Simulation summary

r2SCAN-D4//ωB97X-D3(BJ) run on gas-phase DI channel e⁻ + POF3 → 2e⁻ + POF2⁺ + F (remark: not checked against measurements) finished: thermochemical threshold at 0 K = 16.03 eV
r2SCAN+rVV10 run on t-phase (P42/nmc) HfO2 with Zr dopants on 75% of cation sites filling adjacent cation planes in turn, planes normal to c in the polar phase, Zr24Hf8O64 supercell, cell shape and volume relaxed to zero stress (remark: not checked against measurements) finished: mean optical dielectric constant = 5.02
ωB97M-V/SMD//B3LYP-D4 run on the aqueous cleavage of the Sn-O bond of Sn(OH)3-OSi(OH)3 (a cluster model of a silicate of Sn) by H2O2 (keeping its O-O bond), 3 further explicit waters, etchant at 1 mol/L, a path on which the metal first binds the new group (remark: this method missed its lab check; the metal has fewer neighbors than in many solids, so may react far more easily than its film; the metal may hold too few waters; ωB97M-V's barriers on metals are below measured ones; forms with a further bridge, which can be much lower, were left out) finished: activation free energy at 25 °C (largest rise from the reactants or any earlier minimum) = 52.6 kJ/mol, log10(k_Eyring/s⁻¹) per bond at 25 °C with 1 mol/L etchant = 3.6
RPBE run on symmetric Σ19 [1-10] tilt boundary on (116) planes in CsCl-type RhAl (remark: not checked against measurements) finished: EGB = 1.125 J/m2
r2SCAN+rVV10 run on otherwise H-covered Si(001)-2×1, band of the Si-C stretch of CH bonded to C and Si (mixed with the motion of the slab's own bonds; 2 modes per cell) at the reacting site after the step C2H2(g) → C2H2* (at the two atoms of one dimer (bare Si and bare Si)), 2.4 nm² cell (remark: the product may have lower forms) finished: average length of the stretching bonds = 1.898 angstrom, Cartesian interatomic force constant along the bond = 12.5 eV/Å², contribution of the assigned motion to the band = 62 %
PBE0-D3(BJ)//ωB97X-D3(BJ) run on gas-phase DI channel e⁻ + TaCl4(O2CH) → 2e⁻ + TaCl3(O2CH)⁺ + Cl (remark: not checked against measurements) finished: thermochemical threshold at 0 K = 10.83 eV
RPBE//rev-vdW-DF2 run on Langmuir–Hinshelwood step cyclo[C(C(CH)(CH2))CH(O)CHC(C)CHCH](a) + O(a) → cyclo[C(C(C)(CH2))CH(O)CHC(C)CHCH](a) + OH(a) over Ru(0001) (remark: not checked against measurements) finished: ΔEr (each adsorbed species calculated separately) = 0.50 eV
PBEsol run on polar orthorhombic (Pca21) Hf0.5Zr0.5O2 with Sb on 6.25% of the cation sites and compensating vacancies on 1.56% of the O sites, zero stress, one Hf15Zr15Sb2O63 SQS supercell, coherent switching path through the t-phase (remark: the same calculation in r2SCAN+rVV10 missed its lab check; the tetragonal structure is distorted; real films switch at far lower fields) finished: intrinsic Ec from the steepest slope of the path (forward) = 18.7 MV/cm, intrinsic switching field from the maximum slope of the energy path, backward = 6.6 MV/cm
HISS run on monoclinic HfO2 (P21/c), interstitial Cu, net spin 1 μB at charge 0 and 0 μB at charge -1 (remark: one charge is never the lowest (negative U); the host also self-traps holes; such values missed their lab check) finished: full width at half maximum of the emission band at 0 K for hole capture at charge -1 = 0.52 eV
r2SCAN run on β-Ga2O3 (C2/m), N on O's site next to a vacancy of Ga, charge +4, at a 4-fold site of Ga and a 4-fold site of O, C1 but nearly Cs symmetry, local vibrational mode: the highest of 3, mainly a stretch of O-N (remark: its lab check passed, but had no case like this) finished: ω_harm = 1408 1/cm, ν̃_harm (¹⁴N → ¹⁵N at the defect's N) = 1374 1/cm, harmonic wavenumber after ¹⁶O → ¹⁸O isotopic substitution of one oxygen atom 1.24 Å from the defect's nitrogen = 1391 1/cm
HSE06 + Boltzmann transport with a constant mean free path run on TaNiAs (Pnma, no. 62), crystal structure from r2SCAN, cell edges b, a, c in order of increasing length (remark: not checked against measurements) finished: transverse orbital magnetoresistance Δρ/ρ at Bλ = 100 T nm (averaged over three axes) = 9.2 %, transverse orbital magnetoresistance Δρ/ρ at Bλ = 1000 T nm (averaged over three axes) = 230 %, longitudinal orbital MR ratio [ρ(B) − ρ(0)]/ρ(0) at Bℓ = 100 T nm, three-axis mean = 4.6 %, longitudinal orbital MR ratio [ρ(B) − ρ(0)]/ρ(0) at Bℓ = 1000 T nm, three-axis mean = 50 %
B2GP-PLYP-D3(BJ)//ωB97X-D3(BJ) run on BClI + I channel of gas-phase BClI2 dissociation (remark: not checked against measurements) finished: 0 K bond dissociation energy = 3.36 eV
optB88-vdW//r2SCAN+rVV10 run on clean cobalt (0001) surface, reaction Hf(NMe2)4 → C8H23HfN4* + H* (by C-H scission; Hf(NMe2)4 = tetrakis(dimethylamido)hafnium) at a full inhibitor layer of (dimethylamino)trimethylsilane (bound by SiMe3(NMe2) → SiC5H14N* + ½ H2; 2.0 per nm²), slab cell with a surface area of 1.47 nm² (remark: not checked against measurements; the inhibitors move aside, over an unknown barrier) finished: ΔEr for forming the adsorbed products from the non-interacting reactants = -0.43 eV
HSE06 on r2SCAN geometries run on GaAs (F-43m), in tension along [210], other stresses relaxed (remark: on a coarse k-mesh that may miss the band edges) finished: bandgap at the r2SCAN peak stress = 0.00 eV
RPBE on rescaled rev-vdW-DF2 geometries run on substitutional Al on the Ti site 1.0 Å below the Si-terminated C49-TiSi2(021) surface, axes a < c < b, Al relaxes off the site (remark: the same calculation in rev-vdW-DF2 missed its lab check on pure metals; the real surface would probably be partly covered by its own adatoms; reference state: metastable, as a structure with a displaced host atom lies lower) finished: impurity segregation energy, E(this site) − E(same site type 4.5 Å deep) = -1.24 eV
PBEsol + Kubo-Greenwood run on PtSi (Pnma, no. 62), anti-site disordering, S_LRO = 0.90, versus 1 for the ordered crystal and 0 for random site occupancy, static ions, orientational average (remark: not checked against measurements; the perfect host distorts too; part may come from the host's own distortion) finished: residual electrical resistivity = 120 μΩ cm